First-principles data

With non-SCC DFTB (tight binding), we obtain for the (11$\bar{2}$0) facet of SiC [P6$_{3}$/mmc, No. 194] (5.7 Å thick layer) a surface energy of 1.7 J/m². When SiC (hexagonal, P63mc) is measured, the mean surface energy is 3 J/m².

Calculations on Cs2HfS3 [P21/m] with PET-OMAD-S+D3(BJ) (machine-learned potential) yield a volume of 27 Å³ per atom.

Calculations on Sr$_{8}$H$_{8}$Br$_{7}$Cl [C2/m, No. 12] (middle one of the dopant pairs) with SevenNet-l3i5+D3(BJ) (machine-learned potential) yield an interaction energy of the pair (negative for attraction) of -0.003 eV.

Calculations on a neutral Al vacancy (site 2 of 4) in CuAl7 [C2/m] (32-atom cell) with DFT-PBEsol yield a mean outward shift of the defect site's first shell of neighbours of -0.049 Å and a largest shift of a host atom of 0.164 Å.

Calculations on a phosphorus dopant on an oxygen site (site 5 of 6) in NbTaK$_{2}$O$_{6}$ [Pm, No. 6] (doped with 16.7% phosphorus) with DFT-PBE (remark: doubtful: the moment doesn't fit the electron count, so bands are partly filled on this k-mesh) yield a net spin moment of the cell of 0.667 μB and a largest spin moment on one atom of 0.611 μB.

Calculations on SrBa$_{3}$O$_{4}$ [Pm$\bar{3}$m, No. 221] with DFT-PBE yield a volume of 21 Å³ per atom.

With r2SCAN+D3(BJ), we obtain for a phosphorus dopant on a silicon site (site 3 of 5) in Si$_{5}$C$_{4}$Ge [Cm, No. 8] (1 out of 15) (remark: doubtful: it includes the strain energy of another functional's geometry) a substitution energy of 1.6 eV.

With r2SCAN+D4, we obtain for a thin (001)-oriented layer of KI (~10 Å thick, outermost K replaced by Rb) an ionization potential of 5.7 eV.